crystal	space group	theory	remark	heat of formation [eV/atom]
monoclinic ZrTaC	C2/m	DFT-r2SCAN	-	-0.7
MgCd2ZnO4	R3m	DFT-r2SCAN	-	-1.7
cubic ZrV3	Fm-3m	DFT-r2SCAN	-	0.2
monoclinic Mg4BiAsN6	Cm	LAK	doubtful: it includes the strain energy of another functional's geometry	-0.4
triclinic CuGeF6	P-1	r2SCAN-L	doubtful: it includes the strain energy of another functional's geometry	-2.2
tetragonal Ni2AuSi	P4/mmm	SevenNet-0 (machine-learned potential)	-	-0.2
MgYZn2In	I-4m2	AM05	-	-0.3
triclinic CsRbHOCl	P1	DFT-HSE06	-	-1.6
orthorhombic Ga3AsN2	Cmc21	DFT-r2SCAN	-	-0.4
tetragonal cesium strontium chloride	-	DFT-HSE06	-	-2.5
Sc2AsTe	R-3m	DFT-PBEsol	-	-1.4
SnGeSeTe	R3m	DFT-r2SCAN	-	-0.2
SrSnP	P4/nmm	DFT-r2SCAN	-	-0.9
BaSr3C8	C2	r2SCAN+D3(BJ)-ATM	doubtful: it includes the strain energy of another functional's geometry	-0.2
trigonal Ti3Nb3Al2C4	P-3m1	r2SCAN+SOC	-	-0.8
orthorhombic BeZnS2	Pmc21	DFT-r2SCAN	-	-1.1